Simulation summary

When Pt3ZnPbSb in Amm2, orthorhombic is calculated with optB88-vdW (remark: doubtful: it includes the strain energy of another functional's geometry), the enthalpy of formation is -0.23 eV per atom.

We ran r2SCAN+SOC on BaAg3Sb2 in C2/m, monoclinic (remark: doubtful: it includes the strain energy of another functional's geometry) and found that its enthalpy of formation is -0.46 eV per atom.

When BaSr2PbO5 in P-42m is calculated with r2SCAN, the enthalpy of formation is -2.26 eV per atom.

When BaGa5 in P6/mmm, hexagonal is calculated with r2SCAN, the enthalpy of formation is -0.29 eV per atom.

We ran r2SCAN+D3(BJ) on PdAu4Ag4 in I4/mmm, tetragonal and found that its enthalpy of formation is -0.10 eV per atom.

When Pd2SiGe5P4 in P1 is calculated with PET-MAD-S 1.6 (machine-learned potential), the enthalpy of formation is -0.19 eV per atom.

We ran SevenNet-l3i5 (machine-learned potential) on Co2Ag2Cu in R3m, rhombohedral and found that its enthalpy of formation is 0.34 eV per atom.

When FeCo2Pt in P4mm is calculated with optB86b-vdW (remark: doubtful: it includes the strain energy of another functional's geometry), the enthalpy of formation is -0.03 eV per atom.